First-principles data

* single Ag interstitial in a-C:H with 36% H content, q = +1 e, averaged over the simulation cells: r²SCAN (remark: the glass is a bond-switching model) Bader charge of Ag in the initial state of the migration 0.52 e, net spin moment at the start of migration 0.0 Bohr magnetons, distance from Ag to its nearest atom at the start of migration 2.15 Å, host strain energy at the start of the migration path 0.15 eV
* ruthenium monosilicide (#221), silver diffusion by exchange with a vacancy, on the Si sublattice, in a pair with one Si vacancy: r²SCAN net atomic charge of Ag from Bader analysis, lowest-energy state 0.00 e, magnetic moment of the silver atom in the minimum-energy configuration 0 Bohr magnetons, defect-induced volume change upon relaxation, lowest-energy state -0.6 Å3, minimum Ag-Ru distance in the ground state 2.62 Å, minimum Ag-Si distance in the ground state 2.88 Å
* titanium monosilicide (#62), silver diffusion by exchange with a vacancy, replacing titanium, paired with a titanium vacancy, with b < c < a: r²SCAN net atomic charge of Ag from Bader analysis, lowest-energy state -0.16 e, magnetic moment of the silver atom in the minimum-energy configuration 0 Bohr magnetons, defect-induced volume change upon relaxation, lowest-energy state 2.5 Å3, minimum Ag-Si distance in the ground state 2.49 Å, minimum Ag-Ti distance in the ground state 3.14 Å
* substitutional Ag on the Ta site in amorphous Ta39Al14N47, arithmetic mean over sites: r²SCAN (remark: a learned potential made the glass) electrons lost by Ag according to Bader charge analysis -0.07 e, volume enclosed by the zero-flux surfaces around Ag 17.2 Å3, magnetic moment of Ag 0 Bohr magnetons, distance from Ag to its nearest neighbor 2.24 Å